[PBEsol] rhombohedral GeTe, 1 GPa: lowest optical-branch frequency at the BZ center (negative for an imaginary mode) = 71.67 cm-1, lattice thermal conductivity parallel to c (300 K) = 4.404 W m-1 K-1; vs observed: GeTe (R3m) at ambient pressure: thermal conductivity 7 W/(m K) (300 K)
[PBEsol] Ca2HgPb [Fm-3m]: lowest optical-branch frequency at the BZ center (negative for an imaginary mode) = 48.13 cm-1